Calculated properties

Co4Au (I4/m, #87), without spin polarization by LDA -> volume per atom 11.0 Å3/atom